According to r²SCAN, an O atom (bonded to 1 Ga and 2 Zn; 3.24 Å from the defect) at an O vacancy (charge +2; the missing O was bonded to 1 Ga and 2 Zn; nearest metals Zn at 2.0 Å, Zn at 2.7 Å, Ga at 2.7 Å, Zn at 2.8 Å and Zn at 3.0 Å) in amorphous ternary oxide containing gallium and zinc in a mole ratio of 1 to 5 (remark: such values missed their lab check; a learned potential made the glass; includes a lasting rearrangement of the glass; the sign means little, as η is near 1) has a ¹⁷O quadrupole coupling C_Q (eQV_zz/h) of -3.82 MHz and an EFG asymmetry parameter η of 0.91.